Computed values

rhombohedral protactinium manganese hydride (PaMnH6) (R-3m) was studied in r2SCAN, where its nearest-neighbour bond length d(Mn–H) equals 1.58 Å and its nearest-neighbour bond length d(Pa–H) equals 2.33 Å.
Within r2SCAN, LaGd3V4O16 (C222) is found to have a nearest-neighbour bond length d(V–O) of 1.71 Å, a nearest-neighbour bond length d(Gd–O) of 2.33 Å and a nearest-neighbour bond length d(La–O) of 2.44 Å.
monoclinic RbK(NH2)2 (Pm) was studied in r²SCAN+rVV10, where its nearest-neighbour bond length d(N–H) equals 1.02 Å, its nearest-neighbour bond length d(K–N) equals 2.86 Å and its nearest-neighbour bond length d(Rb–N) equals 2.87 Å.
tetragonal cobalt platinum phosphide (CoPt5P) (P4/mmm) was studied in r2SCAN, where its nearest-neighbour bond length d(Pt–P) equals 2.43 Å and its nearest-neighbour bond length d(Co–Pt) equals 2.74 Å.
Within r2SCAN, triclinic Ti-Ta-Mo compound Ti3Ta2Mo (P-1) is found to have a minimum Mo–Mo interatomic distance of 2.63 Å, a nearest-neighbour bond length d(Ti–Mo) of 2.67 Å, a nearest-neighbour bond length d(Ta–Mo) of 2.72 Å and a nearest-neighbour bond length d(Ti–Ta) of 2.80 Å.
tetragonal rubidium sodium thallium chloride (RbNaTl2Cl8) (I-4) was studied in r²SCAN+rVV10, where its nearest-neighbour bond length d(Tl–Cl) equals 2.46 Å, its nearest-neighbour bond length d(Na–Cl) equals 2.98 Å and its nearest-neighbour bond length d(Rb–Cl) equals 3.18 Å.
Within r2SCAN, tetragonal Sc-Ni-Zn compound Sc3Ni2Zn (P4/mmm) is found to have a nearest-neighbour bond length d(Sc–Ni) of 2.72 Å and a nearest-neighbour bond length d(Sc–Zn) of 2.87 Å.
Within r2SCAN, Hf4GaAl (P4/mcc) is found to have a minimum Al–Al interatomic distance of 2.63 Å, a minimum Ga–Ga interatomic distance of 2.63 Å and a nearest-neighbour bond length d(Hf–Ga) of 2.86 Å.
Within r²SCAN+rVV10, triclinic C12H8ClNO2S2 (P-1) is found to have a nearest-neighbour bond length d(C–H) of 1.08 Å, a nearest-neighbour bond length d(O–N) of 1.23 Å, a minimum C–C interatomic distance of 1.38 Å, a nearest-neighbour bond length d(C–Cl) of 1.74 Å and a nearest-neighbour bond length d(C–S) of 1.78 Å.
Within r²SCAN+rVV10, KCmCl4 (P-1) is found to have a minimum Cm–Cl interatomic distance of 2.66 Å and a nearest-neighbour bond length d(K–Cl) of 3.10 Å.
Within r2SCAN, monoclinic Fe-Co compound Fe5Co (P2/m) is found to have a nearest-neighbour bond length d(Fe–Co) of 2.44 Å and a minimum Fe–Fe interatomic distance of 2.45 Å.
Within r2SCAN, monoclinic Cu3BrF4 (C2/c) is found to have a nearest-neighbour bond length d(Cu–F) of 1.93 Å and a nearest-neighbour bond length d(Cu–Br) of 2.41 Å.
Within r²SCAN+rVV10, LiHgOCl (Pmma) is found to have a nearest-neighbour bond length d(Li–O) of 2.02 Å, a nearest-neighbour bond length d(Hg–O) of 2.05 Å and a nearest-neighbour bond length d(Li–Cl) of 2.39 Å.
Within r2SCAN, Zn2Al3 (C2/m) is found to have a minimum Zn–Zn interatomic distance of 2.60 Å, a nearest-neighbour bond length d(Zn–Al) of 2.63 Å and a minimum Al–Al interatomic distance of 2.70 Å.
Within r2SCAN, triclinic palladium bismuth arsenide (Pd8BiAs2) (P-1) is found to have a nearest-neighbour bond length d(Pd–As) of 2.45 Å and a nearest-neighbour bond length d(Pd–Bi) of 2.78 Å.
Within r²SCAN+rVV10, orthorhombic LiPb2SbSe4 (Imma) is found to have a nearest-neighbour bond length d(Li–Se) of 2.79 Å, a nearest-neighbour bond length d(Sb–Se) of 2.85 Å and a nearest-neighbour bond length d(Pb–Se) of 3.01 Å.
monoclinic C10H15NO3 (P21) was studied in r²SCAN+rVV10, where its nearest-neighbour bond length d(H–O) equals 0.99 Å, its nearest-neighbour bond length d(C–H) equals 1.09 Å, its nearest-neighbour bond length d(C–O) equals 1.24 Å and its nearest-neighbour bond length d(C–N) equals 1.34 Å.
Within r²SCAN+rVV10, C9H10ClN3O (P-1) is found to have a nearest-neighbour bond length d(H–N) of 1.02 Å, a nearest-neighbour bond length d(C–H) of 1.08 Å, a nearest-neighbour bond length d(C–O) of 1.24 Å, a nearest-neighbour bond length d(C–N) of 1.31 Å, a minimum C–C interatomic distance of 1.38 Å and a nearest-neighbour bond length d(C–Cl) of 1.75 Å.
hexagonal Y-Mg-Cu compound YMg3Cu2 (P63/mmc) was studied in r2SCAN, where its nearest-neighbour bond length d(Mg–Cu) equals 2.73 Å, its minimum Mg–Mg interatomic distance equals 2.88 Å and its nearest-neighbour bond length d(Y–Cu) equals 3.02 Å.
monoclinic C4H4O2 (P21) was studied in r²SCAN+rVV10, where its nearest-neighbour bond length d(H–O) equals 1.01 Å, its nearest-neighbour bond length d(C–H) equals 1.09 Å, its minimum C–C interatomic distance equals 1.21 Å and its nearest-neighbour bond length d(C–O) equals 1.23 Å.
orthorhombic Sc-Mg-Ag compound Sc3MgAg (Cmcm) was studied in r2SCAN, where its nearest-neighbour bond length d(Sc–Ag) equals 2.98 Å and its nearest-neighbour bond length d(Sc–Mg) equals 3.00 Å.
orthorhombic Ag5SiS4 (Pmmn) was studied in r2SCAN, where its nearest-neighbour bond length d(Si–S) equals 2.13 Å and its nearest-neighbour bond length d(Ag–S) equals 2.54 Å.
KLiPdF6 (P312) was studied in r2SCAN, where its nearest-neighbour bond length d(Pd–F) equals 1.92 Å, its nearest-neighbour bond length d(Li–F) equals 2.04 Å and its nearest-neighbour bond length d(K–F) equals 2.63 Å.
Within r2SCAN, Ca2Ir4AlSi3 (P-4m2) is found to have a nearest-neighbour bond length d(Ir–Si) of 2.40 Å, a nearest-neighbour bond length d(Ir–Al) of 2.46 Å and a nearest-neighbour bond length d(Ca–Ir) of 3.13 Å.
Within r2SCAN, hexagonal Sc-Co-Al compound Sc2Co3Al (P63/mmc) is found to have a minimum Co–Co interatomic distance of 2.39 Å, a nearest-neighbour bond length d(Co–Al) of 2.53 Å and a nearest-neighbour bond length d(Sc–Co) of 2.90 Å.
Within r2SCAN, orthorhombic Lu-Pt compound Lu2Pt (Pnma) is found to have a nearest-neighbour bond length d(Lu–Pt) of 2.77 Å.
Rb2Na2OsO6 (C2/m) was studied in r2SCAN, where its nearest-neighbour bond length d(Os–O) equals 1.86 Å, its nearest-neighbour bond length d(Na–O) equals 2.35 Å and its nearest-neighbour bond length d(Rb–O) equals 2.75 Å.
monoclinic sodium manganese thorium selenide (Na2MnThSe4) (P2/m) was studied in r²SCAN+rVV10, where its nearest-neighbour bond length d(Mn–Se) equals 2.79 Å, its nearest-neighbour bond length d(Th–Se) equals 2.87 Å and its nearest-neighbour bond length d(Na–Se) equals 2.96 Å.
Within r2SCAN, tetragonal Pr-Ni-Bi compound PrNi2Bi2 (P4/nmm) is found to have a nearest-neighbour bond length d(Ni–Bi) of 2.55 Å and a nearest-neighbour bond length d(Pr–Ni) of 3.30 Å.
Within r²SCAN+U+rVV10, tetragonal rubidium barium chromium chloride (RbBa2Cr2Cl11) (I4/mmm) is found to have a nearest-neighbour bond length d(Cr–Cl) of 2.32 Å, a nearest-neighbour bond length d(Ba–Cl) of 3.30 Å and a nearest-neighbour bond length d(Rb–Cl) of 3.50 Å.
rhombohedral scandium hafnium phosphide (ScHf4P5) (R-3m) was studied in r2SCAN, where its nearest-neighbour bond length d(Hf–P) equals 2.59 Å and its nearest-neighbour bond length d(Sc–P) equals 2.64 Å.
Within r2SCAN, trigonal barium silver phosphide (Ba6AgP) (P-31c) is found to have a nearest-neighbour bond length d(Ba–P) of 3.18 Å and a nearest-neighbour bond length d(Ba–Ag) of 3.40 Å.